Calculated properties

crystal, system, theory, remark, internuclear distance r between the attacked silicon and the leaving fluorine [angstrom], internuclear distance r between the attacked silicon and the fluorine of the attacking molecule [angstrom], distance of the transferred hydrogen atom from the molecule's fluorine atom [angstrom], distance between the leaving F and the transferred H [angstrom]
fluorosilicate glass (SiOF) with 7% F (modelled as Si36F8O68), "reaction Si-F + HF → Si-F + HF of one molecule with one Si-F bond, at one 1.58 Å bond picked as typical, with the attacked Si bonded to F at 1.58, O at 1.60, O at 1.61 and O at 1.61 Å, and the leaving F to 1 Si, with the molecule beside it, before it reacts", r2SCAN+rVV10, the glass is a bond-switching model, 1.59, 3.77, 0.94, 2.43